Computed values

Crystal & Space group & System & Functional & Result \\
\hline
Mg2AlNbO6 & #225 & - & HSE06 & lowest optical phonon frequency at Γ (imaginary shown as negative) -320.9 cm⁻¹ \\
In6NP2As3 & #156 & biaxially strained by -2% in the (0001) plane & PBEsol & lowest optical phonon frequency at Γ (imaginary shown as negative) 26.75 cm⁻¹ \\
Rb2TlPO4 & Imm2 & - & PBEsol & lowest optical phonon frequency at Γ (imaginary shown as negative) 27.38 cm⁻¹; average high-frequency dielectric constant 3.256; direction-averaged n(0) 1.804 \\
Si5Ge3Sn2 & #160 & - & r2SCAN & lowest optical phonon frequency at Γ (imaginary shown as negative) 43.09 cm⁻¹ \\
In2Ga2PSb3 & #156 & under uniaxial strain of +0.8% in the [0001] direction & r2SCAN & lowest optical phonon frequency at Γ (imaginary shown as negative) 29.71 cm⁻¹ \\
CaAg2 & #74 & biaxially strained by +3% in the (010) plane & HISS & lowest optical phonon frequency at Γ (imaginary shown as negative) 56.63 cm⁻¹ \\
SnHfSi2O8 & #10 & - & PET-OMAD-S (machine-learned potential) & lowest optical phonon frequency at Γ (imaginary shown as negative) 111.2 cm⁻¹ \\
HgI (mercury(I) iodide) & #67 & - & optB88-vdW & lowest optical phonon frequency at Γ (imaginary shown as negative) -63.05 cm⁻¹ \\
NbTa7 & #123 & - & PET-OMat-S (machine-learned potential) & lowest optical phonon frequency at Γ (imaginary shown as negative) 84.31 cm⁻¹ \\
FrNa2AsS4 & #121 & - & PET-MAD-S 1.6 (machine-learned potential) & lowest optical phonon frequency at Γ (imaginary shown as negative) 29.12 cm⁻¹ \\
Ga2SbSe4 & I4/m & - & PET-OMAD-S (machine-learned potential) & lowest optical phonon frequency at Γ (imaginary shown as negative) -78.12 cm⁻¹ \\
MgZr3N & #47 & biaxially strained by -2.4% in the (100) plane & PET-OMAD-S (machine-learned potential) & lowest optical phonon frequency at Γ (imaginary shown as negative) 140.3 cm⁻¹ \\